Calculated properties

crystal	system	method	remark	chemical shift of the Hf 4f7/2 binding energy relative to hafnium bonded to 4 nitrogen atoms in gaseous tetrakis(ethylmethylamido)hafnium [eV]
β-Si₃N₄(0001) slab terminated by 6.0 NH₂ and 6.0 NH per square nanometer of surface	Hf atom (in H6HfN3; bonded to 3 N, and to 2 N of the surface) of the adsorbed product of the step N-Hf(NH2)2(NEtMe)* + NH3 → N-Hf(NH2)3* + HNEtMe (earlier: Hf(NEtMe)4 binds at N-H and loses NEtMe as HNEtMe, then NH3 replaces the grafted group's NEtMe with NH2, releasing HNEtMe (twice)), coverage 0.67 × 10¹⁴ cm⁻²	PBEsol ΔSCF on r2SCAN+rVV10 geometries	not checked against measurements; the product may have lower forms; less sure for a transition metal in a compound	-0.70